LDA gives a bilayer of WSSe (Se-W-S from the bottom) on WSSe (S-W-Se from the bottom) in AbA AbA stacking (under a vertical pressure of 8 GPa, sites lettered from the bottom, anions in capitals) (remark: not checked against measurements) a ΔE (ΔH under pressure) vs. AbA BcB stacking of 327.28 meV per unit cell and a vertical separation between the closest atomic planes of neighboring layers of 3.238 Å.